Simulation summary

When an ultrathin sheet of Mo2 S5 Se3 Sn2 (Cm, No. 8) (1L nanosheet) is calculated with HISS (remark: doubtful), the E_vac − E_VBM is 6.11 eV.